First-principles data

According to DD-PBE0 on r²SCAN geometries, amorphous As2Se3 with one added Co atom (EF = Eg/2 above the VBM) (remark: the same calculation in r2SCAN missed its lab check; a learned potential made the glass; the guest binds to a flaw of the glass in some cells) has an energetically favoured charge state of 0.00 e. According to r²SCAN+rVV10, the reaction Ca-O + H2 → Ca-H + H-O of one molecule with one Ca-O bond in CaMgSi2O6 in non-crystalline form (for one 2.31 Å bond chosen for a low-energy transition state, attacked Ca bonded to 6 O, leaving O bonded to 1 Si and 2 Ca at 108° and 132° to that bond) (remark: a learned potential made the glass; other bonds change too; the attacked bond doesn't fully break) has a change in zero-point energy from the isolated gas molecule and empty glass to the transition state of 0.16 eV and a ΔZPE of reaction (vs. free molecule + bare glass) of 0.17 eV. At the r2SCAN level, interstitial molecular O2 in amorphous gallium zinc oxide (Ga:Zn = 5:1) (void-adjacent site average, EF = E_CBM, vs. O2(g)) (remark: a learned potential made the glass; not checked against measurements, and a related check on crystals missed; without dispersion) shows a defect formation energy, q = 0 of 0.74 eV, a defect formation energy, q = -1 of -0.08 eV and a defect formation energy, q = -2 of -0.73 eV. At the LAK on r²SCAN geometries level, an O atom (bonded to 1 In and 3 Zn; 3.00 Å from the defect) at an O vacancy holding two H (charge +2; as one H on metal and a hydroxyl; the missing O was bonded to 1 In and 3 Zn; nearest metals Zn at 1.9 Å, Zn at 2.0 Å, In at 2.2 Å, Zn at 2.2 Å and Zn at 2.8 Å) in amorphous In-Zn oxide (In:Zn = 1:2) (remark: such values missed their lab check; a learned potential made the glass) shows a ¹⁷O quadrupolar coupling constant C_Q of -3.61 MHz. At the HSE06 ΔSCF on r²SCAN+rVV10 geometries level, a surface O atom (bonded to Si, and to Ga of the adsorbate; 0.4 Å below the adsorbate-free surface's top heavy atom) beside the adsorbed product of the step O-GaCl2* + Sb(SiMe3)3 → O-GaCl(Sb(SiMe3)2)* + SiMe3Cl (earlier: GaCl3 monomer binds at O-H and loses Cl as HCl) on OH-terminated α-cristobalite SiO2(101) bearing 4.9 single Si–OH groups per square nanometer (adsorbate coverage of 0.61 per nm²) (remark: its lab check passed, but had no case like this; the product may have lower forms; less sure, as electrons probably drifted into a level that the hole pulls down) shows an O 1s core ionization energy (relative to the vacuum level of the surface with no adsorbate, calibrated using one experimental peak) of 536.40 eV and an EB(O 1s) − EB(substrate O 1s) of -1.55 eV. According to r²SCAN with HSE06 band edges, the Pd_Si defect in zircon-type hafnium silicate (remark: such peaks were too low in GaN) has an emission peak energy for radiative hole capture in charge state -2 of 2.86 eV. According to r²SCAN+rVV10, bare Ag(111) following hydrogen adsorption, 3.5 × 10¹⁴ cm⁻² H added (lateral cell area of 0.86 nm²) has a pre-modification mean Bader charge of surface Ag that becomes bonded to 1 added H of -0.02 e, a mean Bader charge of surface Ag bonded to 1 added H, after modification of 0.06 e, a mean interatomic distance, prior to modification, along the Ag–Ag back bonds that stay intact, for surface Ag binding 1 added H of 2.881 Å and a post-modification average Ag–Ag back-bond distance (unbroken bonds) at surface Ag sites with 1 added H of 2.892 Å. According to HISS, interstitial-type H defect near the boundary of non-crystalline Al2O3 on non-crystalline Si3N4 (depth of 3.8 Å in amorphous Si3N4 from interface 2, 1 N neighbor(s) in charge state +1, 1 Si neighbor(s) in charge state -1, EF = E_VBM of a-Si3N4, referenced to molecular H2) (remark: one site in one model; not checked against measurements) has a formation energy (q = +1) of -2.60 eV. At the r²SCAN ΔSCF on r²SCAN+rVV10 geometries level, a surface As atom (bonded to 3 Ga, and to Al of the adsorbate; 0.1 Å below the adsorbate-free surface's top heavy atom; one of 2 alike) beside the adsorbed product of the step AlMe3 → AlMe2* + Me* on clean GaAs(110) (adsorbate coverage of 0.74 per nm²) (remark: its lab check passed, but had no case like this; its calibration, in a metal, may not carry over; the product may have lower forms) shows an As 3d5/2 core ionization energy (relative to the vacuum level of the surface with no adsorbate, calibrated using one experimental peak) of 45.61 eV. At the HSE06 on r²SCAN geometries level, an O atom (bonded to 4 In; 3.71 Å from the defect) at an O vacancy (charge +2; the missing O was bonded to 2 In and 1 Ga; nearest metals Ga at 2.0 Å, In at 2.3 Å, In at 2.6 Å, Ga at 2.9 Å and Ga at 3.7 Å) in amorphous ternary oxide containing indium and gallium in a mole ratio of 2 to 1 (remark: such values missed their lab check; a learned potential made the glass) shows a ¹⁷O quadrupolar coupling constant C_Q of 3.95 MHz. According to RPBE, P diffusion along the Σ9 (221)[1-10] symmetric tilt grain boundary in fcc Rh (remark: the same calculation in r2SCAN missed its lab check) has a relative energy of substitutional P, referenced to the most stable P state there of 0.54 eV, a relative energy of the substitutional P–vacancy pair on Rh sites, referenced to the most stable P state there of 1.45 eV and an energy of the P interstitial/interstitialcy relative to the lowest-energy P configuration there of 0.00 eV. At the r2SCAN level, a Si vacancy near the interface of HfO2/SiO2 on Si0.5Ge0.5(001) pseudomorphically strained to Si (7.4 Å into the Si0.5Ge0.5 from interface 1, the upper (001) face of Si0.5Ge0.5 against SiO2, at a site bonded to 4 Si, Fermi level at the VBM of Si0.5Ge0.5, against Si) (remark: one site in one model; a nearby site is lower; a lower state of another sort isn't counted; not converged with the cell's size; not checked against measurements) shows a formation energy (q = -1) of 3.57 eV.